Computed values

| Crystal | Space group | Case | Theory | Remark | Result |
|---|---|---|---|---|---|
| orthorhombic intermetallic Mg<sub>5</sub>Ni<sub>6</sub>Al | Immm, #71 | in the Mg<sub>5</sub>Pt<sub>6</sub>Al lattice | DFT (PBEsol) | - | bulk modulus 55 GPa |
| trigonal Li<sub>9</sub>Mg<sub>2</sub>GeO<sub>3</sub> | P-3m1, #164 | - | r2SCAN meta-GGA | - | density 1.858 g/cm³; mean distance to the nearest neighbour 2.154 Å; lattice constant a 5.787 Å; lattice constant c 7.141 Å; mean distance from the Ge site to its 12 nearest neighbours 2.840 Å |
| C4H12Si | Pnma | at 6 GPa | r²SCAN+D3(BJ) | - | hole mass (harmonic mean over directions) 1.344 m_e |
| tetragonal intermetallic In<sub>5</sub>AgCu | I4mm, #107 | - | r2SCAN meta-GGA | - | volume 22 Å³ per atom |
| monoclinic TiSn<sub>3</sub>S<sub>4</sub>Se<sub>4</sub> | Pm, #6 | - | SCAN+rVV10 | doubtful: it includes the strain energy of another functional's geometry | formation energy -0.6 eV per atom |
| CaSnCl4 | C2/m | - | rev-vdW-DF2 | - | lowest optical phonon at the zone centre (negative if imaginary) 38.13 cm⁻¹ |
| trigonal intermetallic Ni<sub>2</sub>Ag<sub>2</sub>In<sub>5</sub>Bi | P3m1, #156 | under 1 GPa | r2SCAN meta-GGA | - | volume 21 Å³ per atom |
| orthorhombic GeHfO<sub>4</sub> | Amm2, #38 | - | DFT-LDA | - | calculated smallest direct gap 4.329 eV |
| NiCuAl | Imma | - | r2SCAN meta-GGA | - | lattice constant a 4.592 Å; lattice constant b 4.830 Å; lattice constant c 6.636 Å; density 6.734 g/cm³; mean distance to the nearest neighbour 2.460 Å; shortest distance from Ni to its first shell of neighbours 2.351 Å |
| rhombohedral intermetallic Ag<sub>5</sub>PdAl<sub>9</sub> | R3, #146 | - | DFT (PBEsol) | - | volume 17 Å³ per atom |
| tetragonal intermetallic PtCuAl<sub>6</sub> | P4/mmm, #123 | - | BLYP | doubtful: it includes the strain energy of another functional's geometry | formation energy -0.3 eV per atom |
| tetragonal intermetallic RhCo<sub>3</sub>Ni<sub>2</sub>Pt<sub>6</sub> | I4/mmm, #139 | - | HISS | doubtful: the cell isn't fully relaxed | density of states within about 0.4 eV of the Fermi level 0.324 states/eV per atom; spin polarisation near the Fermi level -35.02 %; largest spin moment on one atom 2.534 μB |